chlorine interstitial (Cl_i) in a-In-Ga-Zn-O with In:Ga:Zn = 2:1:2, site-averaged, Fermi level at the conduction band minimum (n-type limit), ½Cl2 reference | HISS (remark: a learned potential made the glass; not checked against measurements) | formation energy in charge state -1: -1.18 eV
SiBrCl2 adsorbed on Si-terminated C49-TiSi2(021) (axes a < c < b) | r2SCAN+rVV10//rev-vdW-DF2 (remark: the same calculation in rev-vdW-DF2 missed its lab check; some starts fell apart, so it may be short-lived) | formation energy (gas-phase reference states: HCl, SiH4, HBr, H2): -3.38 eV
Ta((CH3)3CN)(NH2) adsorbed on N-terminated ε-TaN(10-11) | r2SCAN+rVV10//rev-vdW-DF2 (remark: the same calculation in rev-vdW-DF2 missed its lab check) | formation energy w.r.t. Ta(s) + CH4(g) + NH3(g) + H2(g): -0.09 eV
oxygen interstitial in melt-quenched amorphous InGaZnO4 (270 K/ps), at a site where it rests at charge 0 as a peroxide ion, with O bonded to In at 2.16 Å, In at 2.19 Å, Zn at 2.37 Å, and O bonded to Zn at 1.96 Å, Zn at 2.06 Å, Fermi level at the conduction band minimum, against ½O2 | HSE06 (relaxed in HSE06) (remark: a learned potential made the glass; not checked against measurements, and a related check on crystals missed; one site in one model) | formation energy in charge state 0: 0.74 eV | formation energy in charge state -2: -1.13 eV
BHN(CH3)2 on W(110) | optB88-vdW//rev-vdW-DF2 (remark: the same calculation in rev-vdW-DF2 missed its lab check) | formation energy (gas-phase reference states: BH3, NH3, CH4, H2): -1.66 eV
hydrogen interstitial (H_i) in a-In-Ga-Zn-O with In:Ga:Zn = 5:1:6, site-averaged, Fermi level at the conduction band minimum (n-type limit), ½H2 reference | HSE06 (remark: a learned potential made the glass; not checked against measurements) | formation energy in charge state +1: -0.93 eV | formation energy of the defect with charge -1 (non-hydride configurations excluded at charge -1): 1.21 eV
CCHCHCCHCO on Ir(111) | RPBE//rev-vdW-DF2 (remark: the same calculation in rev-vdW-DF2 missed its lab check) | formation energy E_f with respect to gaseous CH4, H2O and H2: 8.42 eV
CH2N(C)CH2 adsorbed on Ni-terminated δ-Ni2Si(100) (axes b < a < c) | RPBE//rev-vdW-DF2 (remark: the same calculation in rev-vdW-DF2 missed its lab check) | formation energy E_f with respect to gaseous CH4, NH3 and H2: 6.11 eV